Simulation summary

BaSr2Ti3O9 (P-3m1) was studied in DFT-PBEsol, where its electron effective mass equals 0.55 m_e.
Zn<sub>5</sub>SeTe<sub>4</sub> (R3m, rhombohedral) was studied in DFT-PBEsol, where its electron effective mass equals 0.10 m_e.
YInSc2AlGaN6 (C2) was studied in DFT-PBE (remark: doubtful), where its electron effective mass equals 0.60 m_e.
CuAgZn<sub>4</sub>In<sub>2</sub>Se<sub>8</sub> (Amm2, orthorhombic) was studied in PBE+D3, where its electron effective mass equals 0.04 m_e.
As<sub>2</sub>FeAlO<sub>6</sub> (R3m, rhombohedral) was studied in DFT-PBE, where its electron effective mass equals 3.51 m_e.
Within DFT-PBE, Al<sub>4</sub>Sb<sub>3</sub>As (P-43m, cubic) is found to have an electron effective mass of 0.17 m_e.
Al<sub>6</sub>P<sub>3</sub>SbAs<sub>2</sub> (Pm, monoclinic) was studied in DFT-PBE, where its electron effective mass equals 0.31 m_e.
Within GLLB-SC, WMoTe<sub>4</sub> (C2/m, monoclinic) (remark: doubtful) is found to have an electron effective mass of 0.43 m_e.
Within rev-vdW-DF2, As<sub>4</sub>S<sub>4</sub>TeSe (Imm2, orthorhombic) is found to have an electron effective mass of 0.61 m_e.
Within PBE+D3(BJ), Sb<sub>4</sub>S<sub>3</sub>Te<sub>3</sub> (Cm, monoclinic) (remark: doubtful: the gap is so narrow that the bands may be inverted) is found to have an electron effective mass of 0.20 m_e.
A two-dimensional structure of Pb<sub>8</sub>Se<sub>5</sub>S<sub>3</sub> was studied in DFT (r2SCAN), where its electron effective mass equals 0.16 m_e.
Within PBE+D3, SnSi<sub>3</sub>O<sub>8</sub> (C2, monoclinic) is found to have an electron effective mass of 0.75 m_e.
ZnSiN2 (R3m) was studied in GLLB-SC, where its electron effective mass equals 0.25 m_e.
Within DFT (r2SCAN), H2NiO2 (P-3m1) is found to have an electron effective mass of 1.57 m_e.
CdSnO<sub>3</sub> (C2/m, monoclinic) was studied in PW91, where its electron effective mass equals 0.21 m_e.
Within MS2, Sn2TiSiO8 (Immm) is found to have an electron effective mass of 1.10 m_e.